Formula & Space group & Case & Method & E_vac − EF [eV] & expt. \\
\hline
nickel (Ni) & - & (111)-cut slab, about 12 Å thick, with Cu for the outermost Ni & GGA-PBE & 4.90 & - \\
B2 FeRh & Pm-3m & (110) surface, 8.5 Å film & GGA-PBE & 4.79 & - \\
Cu & - & (0001) film, about 8 Å thick, with Pd for the outermost Cu & GGA-PBE & 5.25 & - \\
Ti2CN & R-3m & (11-20) surface, 9.0 Å film & GGA-PBEsol & 3.71 & - \\
HfMoN2 & P-6m2 & (11-20) surface, 5.9 Å film & GGA-PBEsol & 3.97 & - \\
1T-chromium ditelluride & - & 2D slab, 1 layer & r2SCAN+rVV10 & 5.54 & - \\
MnP-type platinum silicide (100) & - & 11.1 Å film & GGA-PBEsol & 5.06 & PtSi (Pnma): work function 5.4 eV (approximate mid-value of reported values) \\
Pb2SeSnTe2 (10-10) & No. 164 & 3.9 Å film & GGA-PBE & 4.05 & - \\